{"compound": "α-CuInSe2(110) surface", "system": "4.2 Å film", "method": "DFT-LDA", "remark": "doubtful: it includes the strain energy of another functional's geometry", "surface formation energy [J/m^2]": 0.5}